PBEsol on r2SCAN geometries gives Sb diffusing by the vacancy mechanism in rhodium aluminide (space group Pm3̄m, No. 221) (Al-site substitutional–vacancy pair, vacancy also on the Al site) (remark: the same calculation in r2SCAN missed its lab check; an upper bound) an Ea for diffusion at constant cv of 1.58 eV.
r2SCAN meta-GGA gives Ru diffusing by the vacancy mechanism in intermetallic IrAl (space group Pm3̄m, No. 221) (starting from Ru_Al + V_Al, lowest-energy pair with Ru moved to the Ir site) (remark: this method missed its lab check; the ideal crystal is unstable in this method; an upper bound) an Ea for diffusion at constant cv of 2.04 eV.
r2SCAN meta-GGA predicts that In diffusing by the vacancy mechanism in Ti₂AlN (titanium aluminum nitride) (space group P6₃/mmc, No. 194) (Al-site substitutional–vacancy pair, vacancy also on the Al site) (remark: this method missed its lab check) has an Ea for diffusion at constant cv of 0.61 eV.
optB86b-vdW on r2SCAN geometries gives Re diffusing by the vacancy mechanism in titanium silicon carbide (space group P6₃/mmc, No. 194) (Si-site substitutional–vacancy pair, vacancy also on the Si site) (remark: the same calculation in r2SCAN missed its lab check) an Ea for diffusion at constant cv of 0.79 eV.
optB86b-vdW on r2SCAN geometries gives Pd diffusing by the vacancy mechanism in dinickel silicide (space group Pnma, No. 62) (Ni-site species + V_Ni pair, cell setting with b < a < c) (remark: the same calculation in r2SCAN missed its lab check) an Ea for diffusion at constant cv of 1.22 eV.
r2SCAN meta-GGA gives In diffusing by the vacancy mechanism in vanadium aluminum carbide (space group P6₃/mmc, No. 194) (Al-site substitutional–vacancy pair, vacancy also on the Al site) (remark: this method missed its lab check) an Ea for diffusion at constant cv of 0.64 eV.
r2SCAN meta-GGA predicts that Mg migration by the vacancy mechanism in HfC (space group Fm-3m) (on Hf's site, paired with a vacancy of Hf) (remark: this method missed its lab check; a lower path may be missing) has an Ea for diffusion at constant cv of 3.45 eV.
optB86b-vdW on r2SCAN geometries predicts that Rh migration by the vacancy mechanism in RuAl (space group Pm-3m) (on Ru's site, paired with a vacancy of Ru) (remark: the same calculation in r2SCAN missed its lab check) has an Ea for diffusion at constant cv of 2.13 eV.
optB86b-vdW on r2SCAN geometries gives Co diffusing by the vacancy mechanism in titanium disilicide (space group Cmcm, No. 63) (Si-site substitution plus Si vacancy, a < c < b cell convention) (remark: the same calculation in r2SCAN missed its lab check) an Ea for diffusion at constant cv of 1.33 eV.
PBEsol on r2SCAN geometries predicts that Zn diffusing by the vacancy mechanism in purple plague (space group Fm3̄m, No. 225) (Al-site substitutional–vacancy pair, vacancy also on the Al site) (remark: the same calculation in r2SCAN missed its lab check) has an Ea for diffusion at constant cv of 0.95 eV.
PBEsol on r2SCAN geometries gives Li diffusing by the vacancy mechanism in iridium monosilicide (space group Pnma, No. 62) (Si-site species + V_Si pair, cell setting with b < a < c) (remark: the same calculation in r2SCAN missed its lab check) an Ea for diffusion at constant cv of 0.72 eV.
optB86b-vdW on r2SCAN geometries gives Ge diffusing by the vacancy mechanism in intermetallic RuTi (space group Pm3̄m, No. 221) (Ru-site substitutional–vacancy pair, vacancy also on the Ru site) (remark: the same calculation in r2SCAN missed its lab check; an upper bound) an Ea for diffusion at constant cv of 3.87 eV.
optB86b-vdW on r2SCAN geometries gives Ag diffusing by the vacancy mechanism in niobium nitride (space group P6̄m2, No. 187) (N-site substitutional–vacancy pair, vacancy also on the N site) (remark: the same calculation in r2SCAN missed its lab check; an upper bound) an Ea for diffusion at constant cv of 2.08 eV.
optB86b-vdW on r2SCAN geometries predicts that Pt migration by the vacancy mechanism in TiSi (space group Pnma) (on Si's site, paired with a vacancy of Si, axes b < c < a) (remark: the same calculation in r2SCAN missed its lab check; an upper bound) has an Ea for diffusion at constant cv of 2.71 eV.
PBEsol on r2SCAN geometries predicts that Pt diffusing by the vacancy mechanism in intermetallic ScAl (space group Pm3̄m, No. 221) (Al-site substitutional–vacancy pair, vacancy also on the Al site) (remark: the same calculation in r2SCAN missed its lab check; the whole cell distorts, so it may depend on the cell's size; an upper bound) has an Ea for diffusion at constant cv of 2.35 eV.
r2SCAN meta-GGA gives Hf diffusing by the vacancy mechanism in dititanium nitride (space group P4₂/mnm, No. 136) (Ti-site substitutional–vacancy pair, vacancy also on the Ti site) (remark: this method missed its lab check) an Ea for diffusion at constant cv of 2.28 eV.